| formula | space group | system | theory | remark | result |
|---|---|---|---|---|---|
| rutile SnO2 | P42/mnm | Ga on Sn's site next to In on Sn's site, in its lowest form at each charge | DD-r2SCAN | the pair may not be bound; not checked against measurements | lowest principal value of the elastic dipole (positive if it expands the crystal) (charge -2, Fermi level at the valence band top) -0.1 eV; middle principal value of the elastic dipole (positive if it expands the crystal) (charge -2, Fermi level at the valence band top) 0.4 eV; highest principal value of the elastic dipole (positive if it expands the crystal) (charge -2, Fermi level at the valence band top) 3.5 eV |
| wurtzite ZnO | P63mc | Ag on Zn's site next to Na on Zn's site, in its lowest form at each charge | r²SCAN | not checked against measurements | lowest principal value of the elastic dipole (positive if it expands the crystal) (charge -1, Fermi level at the valence band top) 7.0 eV; middle principal value of the elastic dipole (positive if it expands the crystal) (charge -1, Fermi level at the valence band top) 9.2 eV; highest principal value of the elastic dipole (positive if it expands the crystal) (charge -1, Fermi level at the valence band top) 11.6 eV |
| HfSiO4 | I41/amd | interstitial Fe, in the lowest form on its migration path | r²SCAN | the supercell may bias an open shell's anisotropy; not checked against measurements | lowest principal value of the elastic dipole (positive if it expands the crystal) (charge +3, Fermi level at the valence band top) 13.1 eV; middle principal value of the elastic dipole (positive if it expands the crystal) (charge +3, Fermi level at the valence band top) 13.6 eV; highest principal value of the elastic dipole (positive if it expands the crystal) (charge +3, Fermi level at the valence band top) 23.8 eV |
| beta-Si₃N₄ | - | B-Hf pair (B(Si)–Hf(Si)), most favourable atomic arrangement for each defect charge | r²SCAN | the supercell may bias an open shell's anisotropy; not checked against measurements | lowest principal value of the elastic dipole (positive if it expands the crystal) (charge 0) 1.1 eV; middle principal value of the elastic dipole (positive if it expands the crystal) (charge 0) 5.3 eV; highest principal value of the elastic dipole (positive if it expands the crystal) (charge 0) 14.3 eV |
| zinc-blende ZnS | - | Cl-vacancy pair (Cl(S)–v(S)), most favourable atomic arrangement for each defect charge | DD-r2SCAN | not checked against measurements | lowest principal value of the elastic dipole (positive if it expands the crystal) (charge +1, Fermi level at the valence band top) -7.9 eV; middle principal value of the elastic dipole (positive if it expands the crystal) (charge +1, Fermi level at the valence band top) -3.4 eV; highest principal value of the elastic dipole (positive if it expands the crystal) (charge +1, Fermi level at the valence band top) -0.6 eV |
| wurtzite AlN | - | Ge-Sc pair (Ge(Al)–Sc(Al)), most favourable atomic arrangement for each defect charge | r²SCAN | not checked against measurements | lowest principal value of the elastic dipole (positive if it expands the crystal) (charge +1, Fermi level at the valence band top) 7.5 eV; middle principal value of the elastic dipole (positive if it expands the crystal) (charge +1, Fermi level at the valence band top) 8.8 eV; highest principal value of the elastic dipole (positive if it expands the crystal) (charge +1, Fermi level at the valence band top) 13.5 eV |
| 3C-SiC | F-43m | As-vacancy pair (As(Si)–v(Si)), minimum-energy geometry along the jump path | r²SCAN | a rival form or path lies close; not checked against measurements | lowest principal value of the elastic dipole (positive if it expands the crystal) (charge 0) -27.5 eV; middle principal value of the elastic dipole (positive if it expands the crystal) (charge 0) -2.4 eV; highest principal value of the elastic dipole (positive if it expands the crystal) (charge 0) 6.2 eV |
| wurtzite BeO | P63mc | Cl on O's site next to a vacancy of O, in the lowest form on its migration path | HSE06 | the pair may not be bound; a rival form or path lies close; not checked against measurements | lowest principal value of the elastic dipole (positive if it expands the crystal) (charge +3, Fermi level at the valence band top) 20.7 eV; middle principal value of the elastic dipole (positive if it expands the crystal) (charge +3, Fermi level at the valence band top) 21.1 eV; highest principal value of the elastic dipole (positive if it expands the crystal) (charge +3, Fermi level at the valence band top) 35.7 eV |
| zinc-blende CdTe | - | As-vacancy pair (As(Te)–v(Cd)), most favourable atomic arrangement for each defect charge | DD-r2SCAN | not checked against measurements | lowest principal value of the elastic dipole (positive if it expands the crystal) (charge -2, Fermi level at the valence band top) -9.4 eV; middle principal value of the elastic dipole (positive if it expands the crystal) (charge -2, Fermi level at the valence band top) -7.9 eV; highest principal value of the elastic dipole (positive if it expands the crystal) (charge -2, Fermi level at the valence band top) -7.9 eV |
| C-type Y₂O₃ | - | Si-O pair (Si(Y)–Oᵢ), most favourable atomic arrangement for each defect charge | HSE06 | the pair may not be bound; not checked against measurements | lowest principal value of the elastic dipole (positive if it expands the crystal) (charge -3, Fermi level at the valence band top) 3.8 eV; middle principal value of the elastic dipole (positive if it expands the crystal) (charge -3, Fermi level at the valence band top) 7.5 eV; highest principal value of the elastic dipole (positive if it expands the crystal) (charge -3, Fermi level at the valence band top) 18.7 eV |
| α-Al₂O₃ | - | La-Cu pair (La(Al)–Cuᵢ), most favourable atomic arrangement for each defect charge | r²SCAN | not checked against measurements | lowest principal value of the elastic dipole (positive if it expands the crystal) (charge +1, Fermi level at the valence band top) 45.2 eV; middle principal value of the elastic dipole (positive if it expands the crystal) (charge +1, Fermi level at the valence band top) 46.9 eV; highest principal value of the elastic dipole (positive if it expands the crystal) (charge +1, Fermi level at the valence band top) 46.9 eV |
| HfO2 | Pca21 | C on O's site next to La on Hf's site, in its lowest form at each charge | HSE06 | not checked against measurements | lowest principal value of the elastic dipole (positive if it expands the crystal) (charge -1, Fermi level at the valence band top) 15.2 eV; middle principal value of the elastic dipole (positive if it expands the crystal) (charge -1, Fermi level at the valence band top) 20.2 eV; highest principal value of the elastic dipole (positive if it expands the crystal) (charge -1, Fermi level at the valence band top) 33.6 eV |
| HfZrO4 | Pc | La on Hf's site next to Y on Zr's site, an ordered alloy, in its lowest form at each charge | DD-r2SCAN | not checked against measurements | lowest principal value of the elastic dipole (positive if it expands the crystal) (charge 0) 24.2 eV; middle principal value of the elastic dipole (positive if it expands the crystal) (charge 0) 28.4 eV; highest principal value of the elastic dipole (positive if it expands the crystal) (charge 0) 35.0 eV |
| rhombohedral LaAlO3 | R-3c | Sr on La's site next to interstitial H, in its lowest form at each charge | HSEsol | rough, as the host's stress is far from linear; depends on the cell's size; not checked against measurements | lowest principal value of the elastic dipole (positive if it expands the crystal) (charge 0) -8.3 eV; middle principal value of the elastic dipole (positive if it expands the crystal) (charge 0) 1.8 eV; highest principal value of the elastic dipole (positive if it expands the crystal) (charge 0) 18.4 eV |
| sinoite (Si₂N₂O) | - | Sc substitutional on Si, most favourable atomic arrangement for each defect charge | HSE06 | the supercell may bias an open shell's anisotropy; not checked against measurements | lowest principal value of the elastic dipole (positive if it expands the crystal) (charge 0) 3.4 eV; middle principal value of the elastic dipole (positive if it expands the crystal) (charge 0) 14.9 eV; highest principal value of the elastic dipole (positive if it expands the crystal) (charge 0) 17.2 eV |
| cubic Sc₂O₃ | - | Ca interstitial defect, minimum-energy geometry along the jump path | PBEsol | not checked against measurements | lowest principal value of the elastic dipole (positive if it expands the crystal) (charge +2, Fermi level at the valence band top) 15.2 eV; middle principal value of the elastic dipole (positive if it expands the crystal) (charge +2, Fermi level at the valence band top) 15.8 eV; highest principal value of the elastic dipole (positive if it expands the crystal) (charge +2, Fermi level at the valence band top) 15.8 eV |